NaCdSe (P-1) by r2SCAN+rVV10 → sodium electric field gradient (V_zz) -0.54 ×10²¹ V/m², asymmetry parameter η of the Na EFG tensor 0.80, magnitude of e²qQ/h at the Na site 1.36 MHz, highest nuclear quadrupole resonance frequency of sodium 0.747 MHz, cadmium electric field gradient (V_zz) -13.1 ×10²¹ V/m², asymmetry parameter η of the Cd EFG tensor 0.13
tetragonal Cu-Au-Ga compound Cu2Au4Ga (I4/mmm) by r2SCAN → copper electric field gradient (V_zz) -1.86 ×10²¹ V/m², asymmetry parameter η of the Cu EFG tensor 0.03, magnitude of e²qQ/h at the Cu site 9.91 MHz, highest nuclear quadrupole resonance frequency of copper 4.95 MHz, gallium electric field gradient (V_zz) -1.38 ×10²¹ V/m², asymmetry parameter η of the Ga EFG tensor 0.00
rhombohedral Ca-Rh-In compound Ca2Rh3In (R-3m) by r2SCAN → calcium electric field gradient (V_zz) -0.22 ×10²¹ V/m², asymmetry parameter η of the Ca EFG tensor 0.00, magnitude of e²qQ/h at the Ca site 0.214 MHz, highest nuclear quadrupole resonance frequency of calcium 0.046 MHz, rhodium electric field gradient (V_zz) -6.81 ×10²¹ V/m², asymmetry parameter η of the Rh EFG tensor 0.03
tetragonal ordered Ba0.25Sr0.75TiO3 (I4mm) by r2SCAN → barium electric field gradient (V_zz) -0.68 ×10²¹ V/m², asymmetry parameter η of the Ba EFG tensor 0.00, magnitude of e²qQ/h at the Ba site 3.85 MHz, highest nuclear quadrupole resonance frequency of barium 1.93 MHz, titanium electric field gradient (V_zz) 0.79 ×10²¹ V/m², asymmetry parameter η of the Ti EFG tensor 0.45
KNa3Br4 (Cmmm) by r2SCAN+rVV10 → potassium electric field gradient (V_zz) 0.42 ×10²¹ V/m², asymmetry parameter η of the K EFG tensor 0.85, magnitude of e²qQ/h at the K site 0.613 MHz, highest nuclear quadrupole resonance frequency of potassium 0.341 MHz
BaRhZn2In (P4/mmm) by r2SCAN → zinc electric field gradient (V_zz) -12.6 ×10²¹ V/m², asymmetry parameter η of the Zn EFG tensor 0.02, magnitude of e²qQ/h at the Zn site 37.0 MHz, highest nuclear quadrupole resonance frequency of zinc 11.1 MHz, indium electric field gradient (V_zz) -31.5 ×10²¹ V/m², asymmetry parameter η of the In EFG tensor 0.00
trigonal nickel tin bromide NiSnBr6 (P-31c) by r2SCAN+U+rVV10 → bromine electric field gradient (V_zz) 31.5 ×10²¹ V/m², asymmetry parameter η of the Br EFG tensor 0.96, magnitude of e²qQ/h at the Br site 235 MHz, highest nuclear quadrupole resonance frequency of bromine 134 MHz
cubic yttrium manganese carbide Y11Mn12C18 (I-43m) by r2SCAN → manganese electric field gradient (V_zz) 5.01 ×10²¹ V/m², asymmetry parameter η of the Mn EFG tensor 0.64, magnitude of e²qQ/h at the Mn site 40.0 MHz, highest nuclear quadrupole resonance frequency of manganese 11.2 MHz
RbGeF5 (P4/mmm) by r2SCAN → rubidium electric field gradient (V_zz) -0.50 ×10²¹ V/m², asymmetry parameter η of the Rb EFG tensor 0.00, magnitude of e²qQ/h at the Rb site 1.61 MHz, highest nuclear quadrupole resonance frequency of rubidium 0.804 MHz, germanium electric field gradient (V_zz) 16.0 ×10²¹ V/m², asymmetry parameter η of the Ge EFG tensor 0.00
monoclinic Bi(SO3)F (P21/m) by r2SCAN → bismuth electric field gradient (V_zz) -21.2 ×10²¹ V/m², asymmetry parameter η of the Bi EFG tensor 0.12, magnitude of e²qQ/h at the Bi site 216 MHz, highest nuclear quadrupole resonance frequency of bismuth 36.0 MHz, sulfur electric field gradient (V_zz) -21.5 ×10²¹ V/m², asymmetry parameter η of the S EFG tensor 0.09
monoclinic chromium tantalate (CrTaO4) (C2/m) by r2SCAN+U → chromium electric field gradient (V_zz) -1.14 ×10²¹ V/m², asymmetry parameter η of the Cr EFG tensor 0.69, magnitude of e²qQ/h at the Cr site 4.12 MHz, highest nuclear quadrupole resonance frequency of chromium 2.21 MHz, tantalum electric field gradient (V_zz) -5.99 ×10²¹ V/m², asymmetry parameter η of the Ta EFG tensor 0.33
tetragonal gadolinium oxytelluride (Gd2O2Te) (I4/mmm) by r2SCAN → gadolinium electric field gradient (V_zz) 14.6 ×10²¹ V/m², asymmetry parameter η of the Gd EFG tensor 0.00, magnitude of e²qQ/h at the Gd site 447 MHz, highest nuclear quadrupole resonance frequency of gadolinium 224 MHz, oxygen electric field gradient (V_zz) 0.67 ×10²¹ V/m², asymmetry parameter η of the O EFG tensor 0.04